Calculated properties

Q: What does MS2 give for Au2CoSn (P4mm, tetragonal) (remark: doubtful: the cell isn't fully relaxed)?
A: The density of states within about 0.4 eV of the Fermi level is 0.410 states/eV per atom, the spin polarisation near the Fermi level is -24.16 % and the largest spin moment on one atom is 1.800 μB.

Task: estimate the r2SCAN result for neutral V_O in Ca3Cu2O4Cl2 (I4/mmm, tetragonal) (44-atom cell).
Answer: density of states within about 0.4 eV of the Fermi level 0.123 states/eV per atom

Q: What does WC give for La5Sn3I (P63/mcm)?
A: The density of states within about 0.4 eV of the Fermi level is 0.852 states/eV per atom.

Task: estimate the PBE result for a sheet of IrAsI (remark: doubtful).
Answer: density of states within about 0.4 eV of the Fermi level 0.667 states/eV per atom

Q: What does PBE give for Hf2ZrVN4 (Cmmm, orthorhombic)?
A: The density of states within about 0.4 eV of the Fermi level is 0.382 states/eV per atom, the spin polarisation near the Fermi level is 9.46 % and the largest spin moment on one atom is 1.246 μB.

Task: estimate the PBE result for C substituting for N (next to 6 Sc) in LuSc2N3 (P-3m1) (16.7% C).
Answer: density of states within about 0.4 eV of the Fermi level 0.179 states/eV per atom

Task: estimate the r2SCAN result for Ga_Pt (next to 2 Ge, 2 Ni, 2 Pt and 4 Si) in PtNiGeSi (Pm, monoclinic) (1 in 8).
Answer: density of states within about 0.4 eV of the Fermi level 0.351 states/eV per atom

Task: estimate the revPBE result for neutral B_i in molybdenum tetraboride (Immm, orthorhombic) (25-atom cell).
Answer: density of states within about 0.4 eV of the Fermi level 0.155 states/eV per atom

Task: estimate the WC result for Zr4WC5 (R-3m, rhombohedral).
Answer: density of states within about 0.4 eV of the Fermi level 0.241 states/eV per atom

Q: What does LDA give for Ag11CuSn4 (Fmm2, orthorhombic)?
A: The density of states within about 0.4 eV of the Fermi level is 0.274 states/eV per atom.

Task: estimate the PBEsol result for neutral C_i in CoAgCu2 (Pmm2, orthorhombic) (32-atom cell).
Answer: density of states within about 0.4 eV of the Fermi level 0.761 states/eV per atom, spin polarisation near the Fermi level -50.54 %, net spin moment of the cell 9.706 μB and largest spin moment on one atom 1.572 μB

Task: estimate the PBEsol result for NbV3O8 (C222, orthorhombic).
Answer: density of states within about 0.4 eV of the Fermi level 0.593 states/eV per atom, spin polarisation near the Fermi level 94.11 % and largest spin moment on one atom 1.300 μB

Q: What does PBE give for neutral Ni_Ti in NiTi2 (Fm-3m, cubic) (24-atom cell)?
A: The density of states within about 0.4 eV of the Fermi level is 1.476 states/eV per atom.

Q: What does r²SCAN+rVV10 give for GaGe2SbTe5 (P3m1, trigonal)?
A: The density of states within about 0.4 eV of the Fermi level is 0.329 states/eV per atom.

Task: estimate the PBEsol result for Cs3Ba (Fm-3m, cubic).
Answer: density of states within about 0.4 eV of the Fermi level 1.553 states/eV per atom, shear modulus (Hill average) 1.43 GPa, Young's modulus (Hill average) 3.72 GPa and Poisson's ratio (Hill average) 0.305

Q: What does PBE give for neutral V_Ag (site 2 of 3) in Ag3Cu3Sn2 (Pm, monoclinic) (32-atom cell)?
A: The density of states within about 0.4 eV of the Fermi level is 0.281 states/eV per atom.

Q: What does r2SCAN give for a neutral B interstitial in WMoN2 (P3m1) (36-atom cell)?
A: The density of states within about 0.4 eV of the Fermi level is 0.534 states/eV per atom.

Task: estimate the WC result for a neutral Si-on-W antisite in tetragonal WSi2 (I4/mmm) (27-atom cell).
Answer: density of states within about 0.4 eV of the Fermi level 0.232 states/eV per atom

Q: What does PBEsol give for Cl_Se (next to 4 Cd and 2 Mg) in Mg2SnCdSe4 (P4/mmm, tetragonal) (6.25% Cl)?
A: The density of states within about 0.4 eV of the Fermi level is 0.111 states/eV per atom.

Q: What does r2SCAN give for C_N in rock salt zirconium(III) nitride (Fm-3m, cubic) (6.25% C)?
A: The density of states within about 0.4 eV of the Fermi level is 0.310 states/eV per atom.

Q: What does PBEsol give for a neutral C vacancy (site 1 of 3) in Si6C5Ge (Pmm2) (48-atom cell)?
A: The density of states within about 0.4 eV of the Fermi level is 0.086 states/eV per atom.

Task: estimate the PBE+D3(BJ) result for Sb_Sn in ordered Sn0.375Si0.125Ge0.5 (P-43m, cubic) (1 in 12) (remark: doubtful).
Answer: density of states within about 0.4 eV of the Fermi level 0.141 states/eV per atom

Q: What does SCAN give for neutral V_C (next to 2 Nb and 4 Ta) in TaNb2C3 (I4/mmm, tetragonal) (30-atom cell)?
A: The density of states within about 0.4 eV of the Fermi level is 0.362 states/eV per atom.

Task: estimate the LDA result for MoRuCoPtSi8 (P2/m, monoclinic).
Answer: density of states within about 0.4 eV of the Fermi level 0.402 states/eV per atom

Q: What does LAK give for AlIr (R-3m, rhombohedral)?
A: The density of states within about 0.4 eV of the Fermi level is 0.477 states/eV per atom.

Task: estimate the PBEsol result for Si7Ge (R3).
Answer: density of states within about 0.4 eV of the Fermi level 0.120 states/eV per atom

Q: What does r2SCAN give for Zr3Se4Te2 (P3m1)?
A: The density of states within about 0.4 eV of the Fermi level is 0.145 states/eV per atom.

Q: What does PBE+D3(BJ) give for Cd2SbAuTe5 (P3m1, trigonal)?
A: The density of states within about 0.4 eV of the Fermi level is 0.436 states/eV per atom.

Q: What does PBEsol give for InAlTe3 (R-3, rhombohedral) (remark: doubtful)?
A: The density of states within about 0.4 eV of the Fermi level is 0.085 states/eV per atom.

Q: What does PBE give for N_O in Hf2CO (R-3m, rhombohedral) (25% N)?
A: The density of states within about 0.4 eV of the Fermi level is 0.270 states/eV per atom.

Task: estimate the PBEsol result for Si_Ga (4-fold site) in GaAlNAs (P3m1, trigonal) (1 in 8) (remark: doubtful).
Answer: density of states within about 0.4 eV of the Fermi level 0.123 states/eV per atom

Q: What does PBEsol give for CuHg3S4 (Pmm2, orthorhombic)?
A: The density of states within about 0.4 eV of the Fermi level is 0.373 states/eV per atom.